Calculated properties

one-shot HSE06 on r²SCAN+rVV10 orbitals and geometries gives a slab model of the orthorhombic Pca21 Hf0.5Zr0.5O2 (001) surface (free-standing, 6 cation layers) (polar axis c, Hf and Zr in alternate planes, with 1 × (O replaced by N on the positive face and H⁺ added on the negative face) per 26 Å² cell) (remark: not checked against measurements; sensitive to the arrangement of H; the k-mesh can miss a band edge) an ionization potential E_vac − E_VBM at the positively polarized surface of 8.16 eV, an ionization energy of the negative polar surface of 6.63 eV, a P+ surface electron affinity of 3.46 eV, an electron affinity χ of the negatively poled surface of 1.92 eV and a computed bandgap (counting any surface states) of 4.71 eV.

CCSD(T)//ωB97X-D3(BJ) predicts that the gas-phase electron–SiHBrI2 collision process yielding the SiHI2⁺ fragment ion, a neutral Br atom and 2 free electrons (remark: not checked against measurements) has a thermochemical threshold at 0 K of 11.05 eV.

transition-state theory on r²SCAN+rVV10 gives the reaction O-H* + MoO2Cl2 → O-MoO2Cl* + HCl at a full inhibitor layer of (dimethylamino)trimethylsilane (bound by SiMe3(NMe2) + H* → SiC3H9* + C2H7N; 3.4 per nm²), less one molecule per cell, on amorphous TiO2 with 4.1 OH/nm² (in-plane cell area 1.46 nm², pressure of the gas 10 Pa) (remark: not checked against measurements; one patch of a glass that a learned potential made; with estimated vibrations) a log10 of the site-normalised net rate (s⁻¹) at 250 °C, parallel reactions not considered of 1.7, a log10 of the site-normalised net rate (s⁻¹) at 400 °C, parallel reactions not considered of 1.0 and a log10 of the site-normalised net rate (s⁻¹) at 550 °C, parallel reactions not considered of 0.5.

r²SCAN+rVV10 predicts that the 180° domain wall on (21-30) in wurtzite ZnO (an IDB* with a kink every 2½ cells, whose step moves those kinks, at -1% biaxial strain across the polar axis) (remark: this method missed its lab check) has an expansion perpendicular to the domain wall of 8 pm.

transition-state theory on optB88-vdW//r²SCAN+rVV10 gives Mo(CO)6 adsorbed on a full inhibitor layer of isopropanol (bound by iPrOH + OH* → C3H7O* + H2O; 3.6 per nm²), less one molecule per cell, on amorphous Al2O3 with 7.2 OH/nm² (in-plane cell area 1.11 nm², pressure of the gas 10 Pa) (remark: not checked against measurements; one patch of a glass that a learned potential made; the slab has a lower form; with estimated vibrations) a log10 of the fractional coverage of physisorbed or chemisorbed intact molecules in equilibrium with the gas at 250 °C, not counting reactions of -5.3.

RPBE gives Ni–vacancy pair on the Si sublattice in Ni2Si [Pnma] (remark: the same calculation in r2SCAN missed its lab check on diffusion in compounds; a lower path may exist) an activation energy for migration along [100] of 2.03 eV, a diffusion activation energy Q along the a axis, defect formation plus migration, stoichiometric composition at 300 °C of 3.71 eV, an E_m along c of 2.12 eV and a Q∥c (formation plus migration), stoichiometric crystal at 300 °C of 3.81 eV.

LAK on r²SCAN geometries gives a Zn atom (neighbours O at 1.94, 1.94 and 1.98 Å; nearest metal Zn at 2.93 Å; 1.85 Å from the defect) with the most spin in its sphere at an O vacancy (charge +1; the missing O was bonded to 1 In and 3 Zn; nearest metals Zn at 1.9 Å, Zn at 2.0 Å, Zn at 2.4 Å, In at 2.6 Å and Zn at 3.1 Å) in amorphous In-Zn-O with In:Zn = 1:3 (remark: a learned potential made the glass; it may ionize in a larger cell; this form is never the stable one in HSE06) a s-orbital spin population in the atom's PAW sphere of 0.036 electrons, a p spin population ρ_p inside the atom's PAW sphere of 0.034 electrons and a d component of the site-projected spin magnetisation (PAW sphere) of 0.005 electrons.

HSE06 on r²SCAN geometries gives an O atom (bonded to 2 In, 1 Ga and 1 Zn; to 2 In and 1 Ga without the defect; 3.43 Å from the defect) at an O vacancy (charge +2; the missing O was bonded to 3 In and 1 Zn; nearest metals In at 2.1 Å, In at 2.2 Å, Zn at 2.4 Å, In at 2.8 Å and Zn at 3.5 Å) in amorphous In-Ga-Zn-O (In:Ga:Zn = 1:1:2) (remark: such values missed their lab check; a learned potential made the glass; includes a lasting rearrangement of the glass) a ¹⁷O quadrupole coupling C_Q (eQV_zz/h) of 3.83 MHz.

DFT-r2SCAN gives an O atom (bonded to 1 In and 3 Zn; 2.98 Å from the defect) at an O vacancy (charge +2; the missing O was bonded to 1 Ga and 2 Zn; nearest metals Zn at 2.0 Å, Zn at 2.0 Å, Ga at 2.6 Å, Ga at 2.9 Å and In at 3.7 Å) in InGaZnO4 in the amorphous phase (remark: such values missed their lab check; a learned potential made the glass; includes a lasting rearrangement of the glass) a ¹⁷O quadrupole coupling C_Q (eQV_zz/h) of -3.05 MHz and an asymmetry parameter of the nuclear quadrupole interaction of 0.38.

DFT-r2SCAN predicts that Al at the fcc Ir Σ9 (114)[1-10] symmetric tilt GB (substitutional at an Ir site 1.7 Å from the GB plane, one solute per 1.25 nm²) (remark: this method missed its lab check) has a segregation energy relative to a substitutional site in bulk Ir (negative = favorable segregation) of -0.07 eV.

HSE06 ΔSCF on r²SCAN geometries gives an As–N defect pair (As_Ge–N_Ge) in diamond-cubic Ge (at the measured lattice, charge 0, atom: N with 3 Ge at 1.94 to 1.95 Å, part of the defect) (remark: such values missed their lab check; one k-point can split like atoms by about 0.3 eV) a N 1s BE shift referenced to the nitrogen-on-germanium defect with charge -1 of 0.30 eV.

DFT-HSE06 gives Os on W's site in free-standing monolayer 2H-WSe2 (remark: a hybrid suits the metal reservoir poorly; not checked against measurements) a neutral defect formation energy referenced to hcp Os and bcc W of 2.53 eV.

LAK + a wind-force scattering model predicts that a single Rh self-diffusion hop by the vacancy mechanism in RhSi [Pnma] (2.84 Å hop along (-0.5, 0, -0.1) in fractional coordinates) (remark: the same calculation in r2SCAN missed its lab check; may be far off, as the crystal has few carriers; the calculated sign isn't robust; its sign is often wrong in transition metals) has a K (= Z*_w·ρ, j ∥ jump direction, negative along the electron flow) of 5 μΩ cm.

r²SCAN+rVV10 gives a 180°-twisted (antiparallel) PtSe2 bilayer whose stacking slides from AbC AcB to AbC BaC (-4% in-plane biaxial strain, sites labeled bottom to top, uppercase for anions and lowercase for cations) (remark: this method missed its lab check) a width of a shear stacking boundary according to the Frenkel-Kontorova model of 3.43 nm.

scalar-relativistic LDA gives an isolated pair of neutral Ne and Y atoms (lowest electronic state found, relative to the separate atoms) (remark: not checked against measurements) a pair interaction energy at an interatomic distance of 0.2 Å of 7471.1 eV, a pair interaction energy at an interatomic distance of 0.25 Å of 4689.7 eV, a pair interaction energy at an interatomic distance of 0.3 Å of 3068.1 eV, a pair interaction energy at an interatomic distance of 0.35 Å of 2088.5 eV, a pair interaction energy at an interatomic distance of 0.4 Å of 1477.6 eV and a pair interaction energy at an interatomic distance of 0.45 Å of 1081.8 eV.

ωB97M-V/SMD//B3LYP-D4 with 12 explicit outer waters plus a DLPNO-CCSD(T) correction found without them predicts that the aqueous equilibrium [SbF4(H2O)]⁻ + F⁻ ⇌ [SbF5]²⁻ + H2O (remark: the same calculation in ωB97M-V/SMD missed its lab check; the method's mean absolute error on like measurements is 2.3 log units) has a log K for binding at 25 °C of -3.5.

rev-vdW-DF2 predicts that the reaction Ru(dmpd)2* → Ru(CH3C(CH)CHC(CH2)CH3)(dmpd)* + H* on Ru(0001) precovered with 5.0 H per nm² (1.59 nm² cell, dmpd: 2,4-dimethylpentadienyl) (remark: this method missed its lab check on clean surfaces' barriers; the search may have missed a lower arrangement of the layer; the barrier may be too low, as DFT didn't follow the whole path; no saddle, as the path falls straight to the products; the top lies below the separated reactants or products) has an E_a along the proposed path (from the adsorbed reactant) of -0.04 eV.

ωB97M(2) with measured sublimation enthalpies and rev-vdW-DF2's formation energy of the solid predicts that the deposition of TaSi2(s) from TaI5(g) and 13/12 Si3H8(g), releasing 5/4 SiI4(g) and 13/3 H2(g) (remark: the same calculation in ωB97M-V missed its lab check) has an enthalpy change of the reaction at 298 K of -2.07 eV.

DFT-HSE06 predicts that N on O's site in HfSiO4 [I41/amd] (in its lowest form at each charge) (remark: the supercell may bias an open shell's anisotropy; not checked against measurements) has an ε(0/-1) − E_VBM at ΔV/V = -1.5% (hydrostatic) of 2.622 eV, an ε(0/-1) − E_VBM at ΔV/V = +1.5% (hydrostatic) of 2.591 eV, a defect level E(0/-1) − E_v, (001) biaxial strain of -2% of 2.603 eV, a defect level E(0/-1) − E_v, (001) biaxial strain of +2% of 2.582 eV, a (0/-1) charge transition level above the VBM at -1% strain under uniaxial stress along [100], most favorable defect orientation of 2.631 eV and a (0/-1) charge transition level above the VBM at +1% strain under uniaxial stress along [100], most favorable defect orientation of 2.626 eV.

RPBE//rev-vdW-DF2 predicts that the reaction SiCl2CH2CHCH2* → SiClCH2CHCH2* + Cl* on Si-terminated CoSi2(111) has an energy barrier for the surface reaction from the adsorbed initial state of 0.44 eV.

ωB97M-V//r²SCAN+rVV10 predicts that dicobalt hexacarbonyl tert-butylacetylene adsorbed on Si(100)-(2×1), with one H on each dimer atom (not dissociated, surface concentration 0.42E14 cm-2) (remark: not checked against measurements) has an adsorption energy (negative if bound) of -0.72 eV.

r²SCAN-D4/SMD//B3LYP-D4 predicts that the aqueous cleavage of the Si-Si bond of Si(OH)-Si across the dimer of a nine-atom cage cut from Si(100) and capped with H (a cluster model of silicon) by water (3 further explicit waters, in pure water, direct path with no adduct) (remark: this method missed its lab check) has a Gibbs free energy of the reactant complex relative to the separated reactants at 25 °C of 6.6 kJ/mol, a first-step activation free energy measured from the separated reactants (Si–O formation with Si–Si scission and H transfer, 25 °C) of 66.6 kJ/mol, a Gibbs free energy of the intermediate (bond cleaved, new group on the central atom) relative to the separated reactants at 25 °C of 50.0 kJ/mol, a free energy of the second transition state (2 hydrogen transfers) with respect to the isolated reactants at 25 °C of 45.0 kJ/mol and a Gibbs free energy of the product complex relative to the separated reactants at 25 °C of -73.9 kJ/mol.

DFT-r2SCAN gives an In atom (bonded to 4 O; 3.65 Å from the defect) at an O vacancy (charge +2; the missing O was bonded to 1 Ga and 3 Zn; nearest metals Ga at 1.8 Å, Zn at 2.0 Å, Zn at 2.2 Å, Zn at 2.7 Å and In at 3.6 Å) in amorphous In-Ga-Zn-O (In:Ga:Zn = 2:1:2) (remark: such values missed their lab check, which had only other elements; a learned potential made the glass) a nuclear quadrupole interaction constant C_Q(¹¹⁵In) of -178 MHz and an asymmetry parameter of the nuclear quadrupole interaction of 0.11.

DFT-PBEsol gives wurtzite ZnO with Mg on 66.7% of the cation sites ((0001) film at -3% biaxial strain, one quasi-random Mg32Zn16O48 cell, uniform polarization reversal through the layered hexagonal structure) (remark: not checked against measurements) a polarization switching barrier of 216.3 meV per formula unit and a reaction energy of polarization switching, E_final − E_initial, without dopant rearrangement of -0.3 meV per formula unit.